DFT results

[r²SCAN] TlO4Br [Pnma], (001) surface, 7.6 Å film: computed smallest direct gap = 3.940 eV